Simulation summary

HSE predicts that a Si dangling bond (backed by three O) near the interface of nitrided SiO2 on Si(110) (6.1 Å into the amorphous SiO2 from interface 1) (remark: one site in one model; this method missed its lab check) has an isotropic 29Si hyperfine splitting constant of the atom bearing the most spin density, in the 0 charge state of -1088.7 MHz.
HSE predicts that a regular Si-Si bond near the interface of SiO2 on Si0.75Ge0.25(001) strained to Si (1.6 Å into the Si0.75Ge0.25 from interface 1, at a site bonded to 1 O + 3 Si) (remark: one site in one model; this method missed its lab check) has an isotropic 29Si hyperfine splitting constant of the atom bearing the most spin density, in the +1 charge state of -278.3 MHz.
HSE gives an In dangling bond (backed by two As and one O) with Si in place of the In near the interface of HfO2 on In-terminated InAs(001) (0.2 Å into the InAs from interface 1, the upper cation-terminated (001) face of InAs against HfO2) (remark: one site in one model; this method missed its lab check) an isotropic 29Si hyperfine splitting constant of the atom bearing the most spin density, in the +1 charge state of -921.9 MHz.
HSE predicts that oxygen vacancy near the interface of silicon (001) with Si₄O₅N₂ (2.7 Å into the amorphous Si4O5N2 from interface 2, at a site bonded to 2 Si) (remark: one site in one model; this method missed its lab check) has an isotropic 29Si hyperfine splitting constant of the atom bearing the most spin density, in the +1 charge state of -1178.6 MHz.
HSE predicts that silicon dangling bond with two N neighbors and one O neighbor, near the interface between Si(001) and Si₂N₂O (3.5 Å into the amorphous Si2N2O from interface 1) (remark: one site in one model; this method missed its lab check) has an isotropic 29Si hyperfine splitting constant of the atom bearing the most spin density, in the 0 charge state of -1067.2 MHz.
HSE gives a Si vacancy near the interface of HfO2 on Si(001) (3.1 Å into the Si from interface 1, the upper (001) face of Si against HfO2, at a site bonded to 4 Si) (remark: one site in one model; this method missed its lab check) an isotropic 29Si hyperfine splitting constant of the atom bearing the most spin density, in the -1 charge state of -315.0 MHz.
HSE gives vacant O site near the boundary between non-crystalline SiO₂ and non-crystalline InGaZnO₄ (model 2) (5.7 Å into the amorphous SiO2 from interface 2, at a site bonded to 2 Si) (remark: one site in one model; this method missed its lab check) an isotropic 29Si hyperfine splitting constant of the atom bearing the most spin density, in the +1 charge state of -1204.0 MHz.
HSE predicts that an O vacancy near the SiO₂/polar-GaN interfaces (4.8 Å into the amorphous SiO2 from interface 2, the N face, (000-1), of GaN against SiO2, at a site bonded to 2 Si) (remark: one site in one model; this method missed its lab check) has an isotropic 29Si hyperfine splitting constant of the atom bearing the most spin density, in the +1 charge state of -1405.5 MHz.
HSE gives an N vacancy with added 2 F near the interface of Si3N4 on Si(001) (0.1 Å into the Si from interface 1) (remark: one site in one model; this method missed its lab check) an isotropic 29Si hyperfine splitting constant of the atom bearing the most spin density, in the 0 charge state of -260.3 MHz.
HSE gives interstitial H near SiO₂ on Si-strained Si₀.₅Ge₀.₅(001) (2.1 Å into the Si0.5Ge0.5 from interface 1, bonded to 2 Si at charge +1, bonded to 1 Si at charge -1) (remark: one site in one model; this method missed its lab check) an isotropic 29Si hyperfine splitting constant of the atom bearing the most spin density, in the 0 charge state of -665.2 MHz.
HSE gives a Ga dangling bond (backed by three N) with Si in place of the Ga near the interface of Al2SiO5 on GaN(0001) (0.8 Å into the GaN from interface 1, the Ga face, (0001), of GaN against Al2SiO5) (remark: one site in one model; this method missed its lab check) an isotropic 29Si hyperfine splitting constant of the atom bearing the most spin density, in the +1 charge state of -837.4 MHz.
HSE predicts that an O vacancy near the interface of monoclinic HfO2(001) on amorphous SiO2 (0.2 Å into the monoclinic HfO2 from interface 1, at a site bonded to 2 Hf + 1 Si) (remark: one site in one model; this method missed its lab check) has an isotropic 29Si hyperfine splitting constant of the atom bearing the most spin density, in the +1 charge state of -966.5 MHz.
HSE predicts that interstitial H near the interface of Si₃N₄ on the polar faces of GaN (0.0 Å into the amorphous Si3N4 from interface 2, the N face, (000-1), of GaN against Si3N4, bonded to 1 N at charge +1, bonded to 1 N at charge -1) (remark: one site in one model; the H stays a proton, with its electrons on the stack's own atoms; this method missed its lab check) has an isotropic 29Si hyperfine splitting constant of the atom bearing the most spin density, in the 0 charge state of -1052.7 MHz.
HSE predicts that interstitial H near the interface of HfO2/SiO2 on Si0.5Ge0.5(001) strained to Si (6.7 Å into the Si0.5Ge0.5 from interface 1, the upper (001) face of Si0.5Ge0.5 against SiO2, bonded to 1 Ge + 1 Si at charge +1, bonded to 1 Si at charge -1) (remark: one site in one model; this method missed its lab check) has an isotropic 29Si hyperfine splitting constant of the atom bearing the most spin density, in the 0 charge state of -138.0 MHz.
HSE gives V_Ge near the interface of a pseudomorphic Si₀.₇₅Ge₀.₂₅ epilayer on Si(001) (7.6 Å into the Si0.75Ge0.25 from interface 1, at a site bonded to 2 Ge + 2 Si) (remark: one site in one model; this method missed its lab check) an isotropic 29Si hyperfine splitting constant of the atom bearing the most spin density, in the -1 charge state of -412.6 MHz.
HSE gives an N vacancy near the interface of Si3N4 on the polar faces of Al0.25Ga0.75N (3.4 Å into the amorphous Si3N4 from interface 1, the metal face, (0001), of Al0.25Ga0.75N against Si3N4, at a site bonded to 3 Si) (remark: one site in one model; this method missed its lab check) an isotropic 29Si hyperfine splitting constant of the atom bearing the most spin density, in the 0 charge state of -851.5 MHz.
HSE gives the oxygen vacancy near the interface between nitrided SiO₂ and the polar faces of 4H-SiC (0.9 Å into the amorphous SiO2 from interface 1, the Si face, (0001), of 4H-SiC against nitrided SiO2, at a site bonded to 2 Si) (remark: one site in one model; this method missed its lab check) an isotropic 29Si hyperfine splitting constant of the atom bearing the most spin density, in the +1 charge state of -44.4 MHz.
HSE gives a threefold-coordinated Si atom bonded to two Si and one O near the interface in HfO₂ on Si(001) with a nitrided SiO₂ interlayer (0.4 Å into the Si from interface 4, the lower (001) face of Si against SiO2) (remark: one site in one model; this method missed its lab check) an isotropic 29Si hyperfine splitting constant of the atom bearing the most spin density, in the 0 charge state of -480.9 MHz.
HSE predicts that trivalent Si center back-bonded to two Si atoms and one O atom near the interface of Si(001)/SiO₂/Hf₀.₅Zr₀.₅O₂ (0.5 Å into the Si from interface 4, the lower (001) face of Si against SiO2) (remark: one site in one model; this method missed its lab check) has an isotropic 29Si hyperfine splitting constant of the atom bearing the most spin density, in the 0 charge state of -444.8 MHz.
HSE gives a Si dangling bond (backed by three N) near the interface of SiO2 on Si3N4 (model 2) (2.4 Å into the amorphous Si3N4 from interface 2) (remark: one site in one model; this method missed its lab check) an isotropic 29Si hyperfine splitting constant of the atom bearing the most spin density, in the 0 charge state of -912.9 MHz.
HSE predicts that V_O near the orthorhombic Hf₀.₅Zr₀.₅O₂(100)/amorphous SiO₂ interface (4.4 Å into the amorphous SiO2 from interface 1, at a site bonded to 2 Si) (remark: one site in one model; this method missed its lab check) has an isotropic 29Si hyperfine splitting constant of the atom bearing the most spin density, in the +1 charge state of -1215.4 MHz.
HSE gives H interstitial near the Al₂O₃–Si(001) interface (7.9 Å into the Si from interface 2, the lower (001) face of Si against Al2O3, bonded to 2 Si at charge +1, bonded to 1 Si at charge -1) (remark: one site in one model; this method missed its lab check) an isotropic 29Si hyperfine splitting constant of the atom bearing the most spin density, in the 0 charge state of -141.8 MHz.
HSE predicts that a Si₂Ge≡Si• centre near the HfO₂/SiO₂/Si₀.₇₅Ge₀.₂₅(001) interface, Si₀.₇₅Ge₀.₂₅ pseudomorphically strained to Si (0.5 Å into the Si0.75Ge0.25 from interface 1, the upper (001) face of Si0.75Ge0.25 against SiO2) (remark: one site in one model; this method missed its lab check) has an isotropic 29Si hyperfine splitting constant of the atom bearing the most spin density, in the 0 charge state of -286.3 MHz.